With r²SCAN, we obtain for BaTe2O6 [#63] an upper limit of the phonon spectrum of 801 cm^-1, a zone-center wavenumber νLO of the highest longitudinal mode of 801 cm^-1, an average phonon frequency ⟨ω⟩ of 341 cm^-1, a TD derived from the average phonon frequency of 654 K, a widest gap in the phonon density of states of 15 cm^-1 and a zero-point vibrational energy of 63.4 meV/atom.
With r2SCAN+U, we obtain for Sr3LaMn2W2O12 [P1] an upper limit of the phonon spectrum of 797 cm^-1, an average phonon frequency ⟨ω⟩ of 303 cm^-1, a TD derived from the average phonon frequency of 582 K, a widest gap in the phonon density of states of 44 cm^-1, a zero-point vibrational energy of 56.4 meV/atom and a mass-specific isochoric heat capacity at 298 K of 0.379 kJ/(kg K).
Calculations on BaMo2O4(PO4)2 [#14] with r²SCAN yield an upper limit of the phonon spectrum of 1145 cm^-1, a zone-center wavenumber νLO of the highest longitudinal mode of 1137 cm^-1, an average phonon frequency ⟨ω⟩ of 462 cm^-1, a TD derived from the average phonon frequency of 886 K, a widest gap in the phonon density of states of 253 cm^-1 and a zero-point vibrational energy of 85.9 meV/atom.
Calculations on BiPdSbO6 [#149] with r²SCAN yield an upper limit of the phonon spectrum of 668 cm^-1, a zone-center wavenumber νLO of the highest longitudinal mode of 649 cm^-1, an average phonon frequency ⟨ω⟩ of 359 cm^-1, a TD derived from the average phonon frequency of 689 K, a widest gap in the phonon density of states of 127 cm^-1 and a zero-point vibrational energy of 66.8 meV/atom.
With r²SCAN, we obtain for Ba3Sc2F12 [#127] an upper limit of the phonon spectrum of 537 cm^-1, a zone-center wavenumber νLO of the highest longitudinal mode of 533 cm^-1, an average phonon frequency ⟨ω⟩ of 245 cm^-1, a TD derived from the average phonon frequency of 470 K, a widest gap in the phonon density of states of 0 cm^-1 and a zero-point vibrational energy of 45.6 meV/atom.
Calculations on AgGaGeO4 [#82] with r²SCAN yield an upper limit of the phonon spectrum of 861 cm^-1, a zone-center wavenumber νLO of the highest longitudinal mode of 851 cm^-1, an average phonon frequency ⟨ω⟩ of 355 cm^-1, a TD derived from the average phonon frequency of 681 K, a widest gap in the phonon density of states of 201 cm^-1 and a zero-point vibrational energy of 66.0 meV/atom.
With r²SCAN, we obtain for Hf3Ni4Sb2As2 [I-42m] an upper limit of the phonon spectrum of 271 cm^-1, a zone-center wavenumber νLO of the highest longitudinal mode of 267 cm^-1, an average phonon frequency ⟨ω⟩ of 169 cm^-1, a TD derived from the average phonon frequency of 324 K, a widest gap in the phonon density of states of 19 cm^-1 and a zero-point vibrational energy of 31.4 meV/atom.
With r²SCAN, we obtain for Ca6HfO8 [#225] an upper limit of the phonon spectrum of 621 cm^-1, an average phonon frequency ⟨ω⟩ of 309 cm^-1, a TD derived from the average phonon frequency of 593 K, a widest gap in the phonon density of states of 29 cm^-1, a zero-point vibrational energy of 57.5 meV/atom and a mass-specific isochoric heat capacity at 298 K of 0.561 kJ/(kg K).
With r2SCAN+U, we obtain for PbMnO3 (lead manganite) [#221] (remark: has imaginary modes; may be too low, without LO-TO splitting) an upper limit of the phonon spectrum of 641 cm^-1.
Calculations on β-BaV2(P2O7)2 with r2SCAN+U yield an upper limit of the phonon spectrum of 1275 cm^-1, a zone-center wavenumber νLO of the highest longitudinal mode of 1269 cm^-1, an average phonon frequency ⟨ω⟩ of 504 cm^-1, a TD derived from the average phonon frequency of 966 K, a widest gap in the phonon density of states of 126 cm^-1 and a zero-point vibrational energy of 93.7 meV/atom.
With r²SCAN, we obtain for 27R-silicon carbide [#160] an upper limit of the phonon spectrum of 978 cm^-1, a zone-center wavenumber νLO of the highest longitudinal mode of 978 cm^-1, an average phonon frequency ⟨ω⟩ of 602 cm^-1, a TD derived from the average phonon frequency of 1155 K, a widest gap in the phonon density of states of 109 cm^-1 and a zero-point vibrational energy of 112.0 meV/atom. When SiC (3C (zincblende), F-43m) is measured, the zone-centre LO phonon is 974 cm⁻¹ (inelastic X-ray scattering). When SiC (3C, F-43m) is measured, the Debye temperature is 1200 K.
Calculations on hexagonal perovskite rubidium nickel chloride with r2SCAN+U yield an upper limit of the phonon spectrum of 286 cm^-1, an average phonon frequency ⟨ω⟩ of 145 cm^-1, a TD derived from the average phonon frequency of 278 K, a widest gap in the phonon density of states of 0 cm^-1, a zero-point vibrational energy of 26.9 meV/atom and a mass-specific isochoric heat capacity at 298 K of 0.473 kJ/(kg K).
Calculations on Ca2GeB2O7 [P-421m] with r²SCAN yield an upper limit of the phonon spectrum of 1309 cm^-1, a zone-center wavenumber νLO of the highest longitudinal mode of 1308 cm^-1, an average phonon frequency ⟨ω⟩ of 496 cm^-1, a TD derived from the average phonon frequency of 951 K, a widest gap in the phonon density of states of 102 cm^-1 and a zero-point vibrational energy of 92.2 meV/atom.
Calculations on Nb2NiSe2S4 [#12] with r2SCAN+rVV10 yield an upper limit of the phonon spectrum of 397 cm^-1, an average phonon frequency ⟨ω⟩ of 227 cm^-1, a TD derived from the average phonon frequency of 435 K, a widest gap in the phonon density of states of 0 cm^-1, a zero-point vibrational energy of 42.2 meV/atom and a mass-specific isochoric heat capacity at 298 K of 0.378 kJ/(kg K).
With r2SCAN+rVV10, we obtain for SrAg2SiSe4 [I222] an upper limit of the phonon spectrum of 430 cm^-1, a zone-center wavenumber νLO of the highest longitudinal mode of 428 cm^-1, an average phonon frequency ⟨ω⟩ of 145 cm^-1, a TD derived from the average phonon frequency of 278 K, a widest gap in the phonon density of states of 174 cm^-1 and a zero-point vibrational energy of 26.9 meV/atom.
With r2SCAN+U+rVV10, we obtain for Rb3Mn2Br2Cl5 [#139] an upper limit of the phonon spectrum of 293 cm^-1, a zone-center wavenumber νLO of the highest longitudinal mode of 285 cm^-1, an average phonon frequency ⟨ω⟩ of 117 cm^-1, a TD derived from the average phonon frequency of 225 K, a widest gap in the phonon density of states of 0 cm^-1 and a zero-point vibrational energy of 21.8 meV/atom.
With r²SCAN, we obtain for C11b FeAl2 (remark: may be too low, without LO-TO splitting) an upper limit of the phonon spectrum of 480 cm^-1.
With r²SCAN, we obtain for orthorhombic lithium magnesium nitride an upper limit of the phonon spectrum of 686 cm^-1, a zone-center wavenumber νLO of the highest longitudinal mode of 686 cm^-1, an average phonon frequency ⟨ω⟩ of 406 cm^-1, a TD derived from the average phonon frequency of 779 K, a widest gap in the phonon density of states of 0 cm^-1 and a zero-point vibrational energy of 75.5 meV/atom.
Calculations on CsSmMnSe3 [#63] with r2SCAN+rVV10 yield an upper limit of the phonon spectrum of 261 cm^-1, a zone-center wavenumber νLO of the highest longitudinal mode of 261 cm^-1, an average phonon frequency ⟨ω⟩ of 122 cm^-1, a TD derived from the average phonon frequency of 234 K, a widest gap in the phonon density of states of 9 cm^-1 and a zero-point vibrational energy of 22.6 meV/atom.
With r²SCAN, we obtain for BaSrSi [#62] (remark: may be too low, without LO-TO splitting) an upper limit of the phonon spectrum of 236 cm^-1.
With r2SCAN+rVV10, we obtain for Sr2N (strontium subnitride) [#166] an upper limit of the phonon spectrum of 419 cm^-1, an average phonon frequency ⟨ω⟩ of 185 cm^-1, a TD derived from the average phonon frequency of 355 K, a widest gap in the phonon density of states of 55 cm^-1, a zero-point vibrational energy of 34.4 meV/atom and a mass-specific isochoric heat capacity at 298 K of 0.364 kJ/(kg K).
With r²SCAN, we obtain for RbTlO2 [R-3m] an upper limit of the phonon spectrum of 436 cm^-1, a zone-center wavenumber νLO of the highest longitudinal mode of 430 cm^-1, an average phonon frequency ⟨ω⟩ of 210 cm^-1, a TD derived from the average phonon frequency of 403 K, a widest gap in the phonon density of states of 39 cm^-1 and a zero-point vibrational energy of 39.1 meV/atom.
Calculations on Tl2Mg(SeO4)2·6H2O [P21/c] with r²SCAN yield an upper limit of the phonon spectrum of 3514 cm^-1, a zone-center wavenumber νLO of the highest longitudinal mode of 3514 cm^-1, an average phonon frequency ⟨ω⟩ of 877 cm^-1, a TD derived from the average phonon frequency of 1682 K, a widest gap in the phonon density of states of 1649 cm^-1 and a zero-point vibrational energy of 163.1 meV/atom.
With r²SCAN, we obtain for half-Heusler MnNiSb an upper limit of the phonon spectrum of 239 cm^-1, an average phonon frequency ⟨ω⟩ of 169 cm^-1, a TD derived from the average phonon frequency of 325 K, a widest gap in the phonon density of states of 0 cm^-1, a zero-point vibrational energy of 31.5 meV/atom and a mass-specific isochoric heat capacity at 298 K of 0.299 kJ/(kg K). In experiments on it, the Debye temperature is 312 K (bulk, from wave vector dependent scattering, inelastic neutron scattering).
With r²SCAN, we obtain for ZnInF5 [#15] an upper limit of the phonon spectrum of 644 cm^-1, a zone-center wavenumber νLO of the highest longitudinal mode of 644 cm^-1, an average phonon frequency ⟨ω⟩ of 254 cm^-1, a TD derived from the average phonon frequency of 487 K, a widest gap in the phonon density of states of 23 cm^-1 and a zero-point vibrational energy of 47.3 meV/atom.
Calculations on Sr3As2 (strontium arsenide) [#164] with r2SCAN+rVV10 yield an upper limit of the phonon spectrum of 202 cm^-1, a zone-center wavenumber νLO of the highest longitudinal mode of 202 cm^-1, an average phonon frequency ⟨ω⟩ of 113 cm^-1, a TD derived from the average phonon frequency of 217 K, a widest gap in the phonon density of states of 0 cm^-1 and a zero-point vibrational energy of 21.1 meV/atom.
With r2SCAN+rVV10, we obtain for KCaBr3 (potassium calcium bromide) [#62] an upper limit of the phonon spectrum of 248 cm^-1, a zone-center wavenumber νLO of the highest longitudinal mode of 248 cm^-1, an average phonon frequency ⟨ω⟩ of 108 cm^-1, a TD derived from the average phonon frequency of 207 K, a widest gap in the phonon density of states of 35 cm^-1 and a zero-point vibrational energy of 20.1 meV/atom.
With r²SCAN, we obtain for ScGa(BO3)2 [#148] an upper limit of the phonon spectrum of 1399 cm^-1, a zone-center wavenumber νLO of the highest longitudinal mode of 1399 cm^-1, an average phonon frequency ⟨ω⟩ of 548 cm^-1, a TD derived from the average phonon frequency of 1052 K, a widest gap in the phonon density of states of 281 cm^-1 and a zero-point vibrational energy of 102.0 meV/atom.
Calculations on FeTiSbO6 [#102] with r2SCAN+U yield an upper limit of the phonon spectrum of 793 cm^-1, an average phonon frequency ⟨ω⟩ of 392 cm^-1, a TD derived from the average phonon frequency of 752 K, a widest gap in the phonon density of states of 0 cm^-1, a zero-point vibrational energy of 72.9 meV/atom and a mass-specific isochoric heat capacity at 298 K of 0.513 kJ/(kg K).
Calculations on ZnMnGeO4 [Pnma] with r2SCAN+U yield an upper limit of the phonon spectrum of 814 cm^-1, a zone-center wavenumber νLO of the highest longitudinal mode of 814 cm^-1, an average phonon frequency ⟨ω⟩ of 344 cm^-1, a TD derived from the average phonon frequency of 659 K, a widest gap in the phonon density of states of 138 cm^-1 and a zero-point vibrational energy of 63.9 meV/atom.
Calculations on K4Na2SbAs [#187] with r2SCAN+rVV10 yield an upper limit of the phonon spectrum of 185 cm^-1, a zone-center wavenumber νLO of the highest longitudinal mode of 185 cm^-1, an average phonon frequency ⟨ω⟩ of 106 cm^-1, a TD derived from the average phonon frequency of 204 K, a widest gap in the phonon density of states of 7 cm^-1 and a zero-point vibrational energy of 19.8 meV/atom.
With r²SCAN, we obtain for MgZnSi2As4 [#82] an upper limit of the phonon spectrum of 420 cm^-1, a zone-center wavenumber νLO of the highest longitudinal mode of 408 cm^-1, an average phonon frequency ⟨ω⟩ of 222 cm^-1, a TD derived from the average phonon frequency of 425 K, a widest gap in the phonon density of states of 61 cm^-1 and a zero-point vibrational energy of 41.2 meV/atom.